Computed values

## CoFe6 (I4/mmm)
BEEF-vdW results
net magnetization: 2.3 μB per atom

## Fe4Al3, (001) film, about 10 Å thick ({100} on the underlying cubic axes), with Ga for the outermost Al
r2SCAN results
net magnetization: 1.3 μB per atom

## (100) Al2Fe3 surface (Fdd2), 6.4 Å film
PBEsol results
remark: doubtful: the cells may differ in a second way, such as a distortion that only some of them made, so their differences needn't come from the stated change
net magnetization: 1.2 μB per atom

## Ru2LaSb2, (101)-oriented film, about 8 Å thick (on the ordered crystal's own axes), with As for the outermost Sb
HSE06 results
net magnetization: 0.2 μB per atom

## (010) TiMn2Se4 surface (Cm), 8.7 Å film
r2SCAN results
net magnetization: 1.4 μB per atom

## tetragonal double perovskite TaHoBa2O6
SOGGA results
net magnetization: 0.4 μB per atom

## RhNb, (001)-oriented film, about 11 Å thick, with V for the outermost Nb
BLYP results
net magnetization: 0.3 μB per atom

## Ni2Co6PtIr (Pm)
HSEsol results
net magnetization: 1.4 μB per atom

## (001) Ni3Pt4Co2 surface (C2/m), 12.8 Å film
HSE06 results
net magnetization: 1.0 μB per atom

## (100) NiCoCaGe2 surface (I-4m2), 7.9 Å film
HSE06 results
net magnetization: 0.2 μB per atom

## Rh3MnSc2 (Cmmm)
r²SCAN+rVV10 results
net magnetization: 0.8 μB per atom

## (100) RhIr2Fe surface (I4/mmm), 7.6 Å film
HSE06 results
net magnetization: 1.2 μB per atom

## Mn2AgAsTe4 (I-42m)
r2SCAN results
remark: not the ground state
net magnetization: 1.2 μB per atom

## (100) NiCo2W surface (I-4m2), 3.5 Å film
HSE12s results
net magnetization: 0.9 μB per atom

## Co4MnGe6 (I-42m)
PBEsol results
net magnetization: 0.4 μB per atom

## CoNi4 (I4/m)
r2SCAN results
net magnetization: 1.0 μB per atom